Calculated properties

Crystal & Symmetry & System & Theory & Remark & Nearest-neighbour Co–As distance, charge state 0 [Å] \\
\hline
Al8SbAs7 & F-43m & point defect Co_i, alloy with an ordered atomic arrangement & DFT-r2SCAN & this charge state isn't settled & 2.36 \\